Computed values

According to r2SCAN on r2SCAN+rVV10 geometries, a surface O atom (bonded to Si, and to C of the adsorbate; 2.1 Å below the adsorbate-free surface's top heavy atom) beside reacted butanal (inserted into a surface Si-O bond) on a-SiO2 with F coverage of 4.1 nm⁻² (coverage 0.69 per nm²) (remark: one small patch, and a learned potential made the glass; the surface is metastable, as it has a lower form; other products may be lower) has a Q_Bader of O (ground state) of -1.41 e and a Bader charge on O in the core-hole state, including the charge of the hole of -0.79 e.
At the r2SCAN on r2SCAN+rVV10 geometries level, an O atom (in C4H10O3P; bonded to P, and to Hf of the surface; one of 2 alike) of reacted BuPO3H2 (split into C4H10O3P (on Hf) and H (on O)) on hydroxylated m-HfO2(-111) with terminal and bridging OH coverages of 2.3 and 2.3 nm⁻² (coverage 0.76 per nm²) (remark: other products may be lower) shows a Q_Bader of O (ground state) of -1.49 e, a Bader charge on O in the core-hole state, including the charge of the hole of -0.85 e, an increase in the adsorbate's Bader electron population with the core hole (an overestimate of the charge transfer) of 0.19 and a range (max − min) of O 1s shifts over like atoms in the initial-state approximation of 0.23 eV.
At the r2SCAN level, a fluorine–germanium defect pair (F_{i}–Ge_{Zr}) in baddeleyite (zirconia) (charge -3, atom: O with 1 Ge at 1.94 Å, 2 Zr at 2.07 to 2.12 Å and 1 F at 2.47 Å, 1.9 Å from the defect) shows a QTAIM atomic charge of O in the ground state of -1.30 e and a shift in the QTAIM atomic charge of O from its value in the defect-free crystal of 0.00 e.
At the r2SCAN level, interstitial H next to interstitial H in rutile TiO2 in P42/mnm (charge +2) shows a Bader effective charge of an individual O atom at a distance of 3.5 Å from the defect center of -1.15 e, a Bader effective charge of an individual O atom at a distance of 3.6 Å from the defect center of -1.20 e, a Bader effective charge of an individual O atom at a distance of 3.8 Å from the defect center of -1.18 e, a Bader effective charge of an individual O atom at a distance of 5.0 Å from the defect center of -1.15 e and a Bader effective charge of an individual O atom at a distance of 5.8 Å from the defect center of -1.14 e.
According to r2SCAN, antimony on the gallium site (Sb_{Ga}) in InGaZnO4 (IGZO) in P2/m, #10 (Ga and Zn ordered in rows, charge +2, atom: O with 1 Ga at 1.95 Å, 1 Sb at 2.05 Å and 2 Zn at 2.10 Å, 2.1 Å from the defect) has a QTAIM atomic charge of O in the ground state of -1.29 e and a shift in the QTAIM atomic charge of O from its value in the defect-free crystal of 0.01 e.
At the r2SCAN level, interstitial oxygen (O_{i}) diffusion in TaN (tantalum nitride) in P-6m2, #187 (at the highest saddle for diffusion in three dimensions, O next to 1 N and 3 Ta) shows a q_Bader(O) of -1.04 e and an O Bader volume of 7.4 Å^3.
According to r2SCAN on r2SCAN+rVV10 geometries, a surface O atom (bonded to Al, and to Ta of the adsorbate; 0.5 Å above the adsorbate-free surface's top heavy atom) beside intact adsorbed TaCl5 on amorphous Al2O3 with 7.2 F per nm² (coverage 0.90 per nm²) (remark: one small patch, and a learned potential made the glass; the surface is metastable, as it has a lower form; a bond of the surface opens) has a Q_Bader of O (ground state) of -1.28 e and a Bader charge on O in the core-hole state, including the charge of the hole of -0.78 e.
At the r2SCAN on r2SCAN+rVV10 geometries level, an O atom (in ClMoO2; bonded to Mo) of the adsorbed product of the step O-H* + MoO2Cl2 → O-MoO2Cl* + HCl on hydroxyl-terminated hexagonal La2O3(0001) with a surface OH density of 10.0 nm⁻² (coverage 0.83 per nm²) (remark: one of several forms of this termination; the surface is metastable, as it has a lower form; the product may have lower forms; a little less sure, as it converged slowly) shows a Bader charge on O in the core-hole state, including the charge of the hole of -0.54 e and an increase in the adsorbate's Bader electron population with the core hole (an overestimate of the charge transfer) of 0.39.
According to r2SCAN, O on N's site next to P on N's site in wurtzite GaN in P63mc (charge +1, atom: O with 4 Ga at 2.01 to 2.03 Å, part of the defect) has a QTAIM atomic charge of O in the ground state of -1.32 e.
According to r2SCAN on r2SCAN+rVV10 geometries, a surface O atom (bonded to H and Si, and to Al of the adsorbate; donating an H bond to O; level with the adsorbate-free surface's top heavy atom) beside intact adsorbed AlMe2(OiPr) on OH/H-terminated Si(100)-(2×1) (one of each per dimer, all OH on the same side of the dimer row) (coverage 0.85 per nm²) has a Q_Bader of O (ground state) of -1.56 e and a Bader charge on O in the core-hole state, including the charge of the hole of -0.96 e.
At the r2SCAN level, a vacancy–silicon defect pair (Vac_{O}–Si_{Ge}) in rutile germanium dioxide (charge 0, atom: O with 1 Si at 1.67 Å and 2 Ge at 1.90 Å, 1.7 Å from the defect) (remark: the vacancy's electrons may be shared out unevenly) shows a QTAIM atomic charge of O in the ground state of -1.45 e and a shift in the QTAIM atomic charge of O from its value in the defect-free crystal of -0.16 e.
According to r2SCAN, a carbon–aluminum defect pair (C_{O}–Al_{Zr}) in ordered Hf0.5Zr0.5O2 in Pc, #7 (polar orthorhombic phase, Hf and Zr in alternate (001) planes, charge +3, on the O site with 2 Zr at 2.04 to 2.16 Å and 1 Hf at 2.13 Å) has a Bader effective charge of an individual O atom at a distance of 3.4 Å from the defect center of -1.32 e, a Bader effective charge of an individual Hf atom at a distance of 3.4 Å from the defect center of 2.67 e, a Bader effective charge of an individual Hf atom at a distance of 3.5 Å from the defect center of 2.62 e, a Bader effective charge of an individual Zr atom at a distance of 3.6 Å from the defect center of 2.65 e, a mean Bader charge per atom for 2 O atoms lying 3.6 Å from the defect center of -1.35 e and a Bader effective charge of an individual Hf atom at a distance of 3.6 Å from the defect center of 2.67 e.
According to r2SCAN on r2SCAN+rVV10 geometries, a surface O atom (bonded to 3 Ru, and to Hf of the adsorbate; 0.1 Å above the adsorbate-free surface's top heavy atom) beside intact adsorbed HfCp2Cl2 on Ru(0001) with a quarter monolayer of atomic oxygen adsorbed at hcp hollows in a (2×2) arrangement (coverage 0.99 per nm²) has a Q_Bader of O (ground state) of -1.08 e and a Bader charge on O in the core-hole state, including the charge of the hole of -0.76 e.